LAK on r2SCAN geometries predicts that a Ga atom (bonded to 4 O; 3.37 Å from the defect) at an O vacancy holding one H (charge -1; as H on metal; the missing O was bonded to 1 In and 2 Zn; nearest metals Zn at 1.2 Å, In at 1.9 Å, Zn at 2.1 Å, Ga at 3.1 Å and Zn at 3.7 Å) in amorphous InGaZnO4 of low density (5.53 g/cm³) (remark: such values missed their lab check; a learned potential made the glass; metals trap two of the electrons, and in HSE06 such forms are almost never as stable as charge +1; includes a lasting rearrangement of the glass; the sign means little, as η is near 1) has a NQCC C_Q for Ga-71 of -19.5 MHz.